Calculated properties

[DFT (PBEsol)] Mg₂Ga₂O₅ (P6₃/mmc, No. 194): K0 = 160 GPa
[SevenNet-0 (machine-learned potential)] CsCuF4 (P4/mmm): K0 = 45 GPa
[PET-OMAD-S (machine-learned potential)] Ge₃SeTe₂ (P3m1, No. 156): K0 = 41 GPa
[SevenNet-l3i5 (machine-learned potential)] NiVO₄ (P2/c, No. 13): K0 = 115 GPa
[MACE-MPA-0 (machine-learned potential)] Sc₅TiRu₈In₂ (P2/m, No. 10): K0 = 146 GPa
[PET-OMat-S (machine-learned potential)] PdFe₂CoNi (P4mm, No. 99): K0 = 164 GPa
[DFT (PBEsol)] Ti₆Ga₂C (P4/mmm, No. 123): K0 = 142 GPa
[DFT (PBEsol)] CoAgAl₂ (Fm3̄m, No. 225): K0 = 148 GPa
[HSE06 hybrid DFT] CaNiCl₆ (R3̄, No. 148): K0 = 25 GPa
[DFT (PBEsol)] RbIrS₂ (P3̄m1, No. 164): K0 = 78 GPa
[HSE06 hybrid DFT] V₄C₂GaSn (P6̄m2, No. 187): K0 = 191 GPa
[HSE06 hybrid DFT] Ba₄AsO₆ (R3̄c, No. 167): K0 = 62 GPa
[r2SCAN meta-GGA] WPt₅ (P4/mmm, No. 123): K0 = 276 GPa
[PET-MAD-S 1.6 (machine-learned potential)] CsLiZnS₂ (I4̄m2, No. 119): K0 = 31 GPa
[DFT (PBEsol)] VP (I4₁md, No. 109): K0 = 195 GPa
[EAM (force field)] CoPd2Ni5 (Cmmm): K0 = 160 GPa
[MACE-MPA-0 (machine-learned potential)] Ru₂Co₂Ni₅ (C2/m, No. 12): K0 = 220 GPa
[r2SCAN meta-GGA] SrMgAuSi₂ (I4̄m2, No. 119): K0 = 75 GPa
[MACE-MPA-0 (machine-learned potential)] TlPtPO6 (P312): K0 = 111 GPa
[PET-OMat-S (machine-learned potential)] Mn6S4SeTe (Cm) (remark: not the ground state): K0 = 41 GPa
[PET-OMAD-S (machine-learned potential)] Rb₂YBiS₄ (P2/m, No. 10): K0 = 43 GPa
[DFT (PBEsol)] Ni₃AuO (Pm3̄m, No. 221): K0 = 210 GPa
[PET-OMat-S (machine-learned potential)] CoPd₄Zn (P4/mmm, No. 123): K0 = 154 GPa
[PET-MAD-S 1.6 (machine-learned potential)] Pd₃Cd (Pm3̄m, No. 221): K0 = 143 GPa